Computed values

When an isolated Pt adatom at the A-type step (square microfacet) of Ru(0001) is calculated with RPBE (remark: the same calculation in r2SCAN+rVV10 missed its lab check on metal adatoms), the adsorption energy at the step foot, relative to the free atom (negative = bound) is -5.545 eV. We ran r2SCAN+rVV10 on ZrCl4 adsorbed on GaAs(100)-(2×2), ending in As dimers with one H each (coverage 0.78 per nm², intact) and found that its E_def,surf is 0.17 eV, its E_def(adsorbate) is 0.79 eV, its adsorbate-surface interaction energy E_int at the adsorbed geometry is -1.89 eV, its ΔEc,nl on adsorption (nonlocal dispersion term) is -0.45 eV, its ZPE change on adsorption is 0.01 eV and its ω_max of the adsorbate (harmonic) is 405 1/cm. When the aqueous cleavage of the Si-O bond of Si(CH3)2-O in the ring Si(CH3)2O(SiH2O)3 (a cluster model of a low-k organosilicate) by acid hydrolysis with H3O⁺ (3 further explicit waters, etchant at 1 mol/L, associative path) is calculated with ωB97M-V/SMD//B3LYP-D4 (remark: this method missed its lab check; probably too high, as the hydronium must stay beside the bond), the Gibbs free energy of the reactant complex relative to the separated reactants at 25 °C is 37.5 kJ mol⁻¹, the ΔG(separated reactants → TS1) for Si-O formation with 2 H transfers at 25 °C is 100.1 kJ mol⁻¹ and the ΔGPC relative to isolated reactants (T = 25 °C) is 52.9 kJ mol⁻¹. When an O atom (bonded to 1 In and 2 Ga; 3.40 Å from the defect) at an O vacancy holding one H (charge -1; as H on metal; the missing O was bonded to 2 In and 1 Ga; nearest metals In at 1.9 Å, In at 1.9 Å, Ga at 1.9 Å, In at 3.3 Å and Ga at 3.5 Å) in amorphous indium-gallium oxide (1:2 In:Ga) is calculated with DFT-r2SCAN (remark: not checked against measurements; a learned potential made the glass; metals trap two of the electrons, and in HSE06 such forms are almost never as stable as charge +1; without the cell's charged background, about 0.2 eV higher per unit of positive charge; with the core hole its sign may differ), the initial-state ΔBE(O 1s) vs. the O mean in the defect-free film is -0.53 eV and the change in the atom's initial-state O 1s binding energy on introducing the defect is -0.46 eV. We ran r2SCAN with semicore states on a Ga atom (bonded to 4 O at 1.84 to 1.92 Å) in amorphous indium-gallium oxide (1:1 In:Ga) (quenched structure 7, no defects) (remark: such values missed their lab check; a learned potential made the glass) and found that its ⁷¹Ga quadrupole coupling C_Q (eQV_zz/h) is -21.5 MHz. When C on O's site next to C on O's site in HfZrO4 (Pc) (polar orthorhombic phase, Hf and Zr in alternate (001) planes, charge +1, spin 1/2, on the O site with 2 Hf and 2 Zr at a mean 2.19 Å and the O site with 2 Hf and 2 Zr at a mean 2.19 Å, about C1 symmetry, nucleus: O with 2 Hf at 2.11 to 2.24 Å and 2 Zr at 2.12 to 2.37 Å, 3.5 Å from the atom with the most spin) is calculated with PBEsol on HSE06 geometries (remark: this charge is never the stable one), the Fermi contact hyperfine coupling a_iso of ¹⁷O is -9.91 MHz, the uniaxial hyperfine constant b of the oxygen-17 nucleus (A∥ = a + 2b) is -3.56 MHz, the eQV_zz/h at the ¹⁷O nucleus is -1.18 MHz and the local spin population from Voronoi analysis is 0.029 electrons. We ran DFT-PBEsol on a lone Mn ad-atom on V(110) (remark: the same calculation in r2SCAN+rVV10 missed its lab check on barriers; functionals disagree on its spin) and found that its hopping diffusion barrier E_hop along the lowest-barrier direction is 0.201 eV. When the reaction SiH3N(CH3)2* → SiH2N(CH3)2* + H* on Si-terminated PtSi(011) (axes b < a < c) precovered with 3.8 CH2CHCH2 per nm² (A = 1.58 nm²) is calculated with optB88-vdW//rev-vdW-DF2 (remark: the same calculation in rev-vdW-DF2 missed its lab check on clean surfaces' barriers; any barrier to entering the layer is left out), the Ea,app (from the gas-phase reactant) is -0.18 eV.